crystal	space group	functional	bulk modulus [GPa]
trigonal ordered Mg0.5Zn0.5O	P3m1, No. 156	LDA	146
orthorhombic ordered Cu3Al0.5Ga0.5	Pmm2, No. 25	SevenNet-l3i5 (machine-learned potential)	134